Crystal; System; Method; Remark; Result
Ba-doped, O-deficient tetragonal HfO2 (P42/nmc) with Ba on 3.12% of cation sites and compensating vacancies on 1.56% of O sites; in-plane cell vectors of the polar phase's (001) plane scaled by +1% biaxial strain, own orientation of lowest energy, one special quasi-random Hf31BaO63 cell; r2SCAN+rVV10; the tetragonal cell is distorted, and is tetragonal only on average; "average dynamical charge of Ba, Born (transverse) 2.81 e; average dynamical charge of Hf, Born (transverse) 5.19 e; average dynamical charge of O, Born (transverse) -2.60 e"
Ba-doped, O-deficient tetragonal Hf0.25Zr0.75O2 (P42/nmc) with Ba on 6.25% of cation sites and compensating vacancies on 3.12% of O sites; fully relaxed Zr23Hf7Ba2O62 supercell, one special quasi-random structure; r2SCAN+rVV10; the tetragonal cell is distorted, and is tetragonal only on average; "average dynamical charge of Ba, Born (transverse) 2.81 e; average dynamical charge of Zr, Born (transverse) 5.38 e; average dynamical charge of Hf, Born (transverse) 5.28 e; average dynamical charge of O, Born (transverse) -2.68 e"
tetragonal (P42/nmc) HfO2 with Ba on 6.25% of the cation sites and compensating vacancies on 3.12% of the O sites; stress-free, one quasi-random Hf30Ba2O62 cell; r2SCAN+rVV10; the tetragonal cell is distorted, and is tetragonal only on average; "average dynamical charge of Ba, Born (transverse) 2.84 e; average dynamical charge of Hf, Born (transverse) 5.19 e; average dynamical charge of O, Born (transverse) -2.60 e"
Pca2₁ ZrO2 with 3.12% Ba on cation sites, compensated by vacancies on 1.56% of O sites; (111) layer biaxially strained by -1%, one Zr31BaO63 quasirandom cell, no configurational averaging; r2SCAN+rVV10; -; "average dynamical charge of Ba, Born (transverse) 2.87 e; average dynamical charge of Zr, Born (transverse) 5.36 e; average dynamical charge of O, Born (transverse) -2.68 e"
Ba-doped, O-deficient tetragonal Hf0.5Zr0.5O2 (P42/nmc) with Ba on 3.12% of cation sites and compensating vacancies on 1.56% of O sites; in-plane cell vectors of the polar phase's (001) plane scaled by +1% biaxial strain, own orientation of lowest energy, one special quasi-random Zr16Hf15BaO63 cell; r2SCAN+rVV10; the tetragonal cell is distorted, and is tetragonal only on average; "average dynamical charge of Ba, Born (transverse) 2.80 e; average dynamical charge of Hf, Born (transverse) 5.24 e; average dynamical charge of Zr, Born (transverse) 5.34 e; average dynamical charge of O, Born (transverse) -2.65 e"
Ba-doped, O-deficient tetragonal Hf0.5Zr0.5O2 (P42/nmc) with Ba on 6.25% of cation sites and compensating vacancies on 3.12% of O sites; in-plane cell vectors of the polar phase's (111) plane scaled by -2% biaxial strain, own orientation of lowest energy, one special quasi-random Hf15Zr15Ba2O62 cell; r2SCAN+rVV10; the tetragonal cell is distorted, and is tetragonal only on average; "average dynamical charge of Ba, Born (transverse) 2.85 e; average dynamical charge of Hf, Born (transverse) 5.24 e; average dynamical charge of Zr, Born (transverse) 5.28 e; average dynamical charge of O, Born (transverse) -2.64 e"
Ba-doped, O-deficient tetragonal HfO2 (P42/nmc) with Ba on 6.25% of cation sites and compensating vacancies on 3.12% of O sites; in-plane cell vectors of the polar phase's (001) plane scaled by 0% biaxial strain, own orientation of lowest energy, one special quasi-random Hf30Ba2O62 cell; r2SCAN+rVV10; the tetragonal cell is distorted, and is tetragonal only on average; "average dynamical charge of Ba, Born (transverse) 2.84 e; average dynamical charge of Hf, Born (transverse) 5.18 e; average dynamical charge of O, Born (transverse) -2.60 e"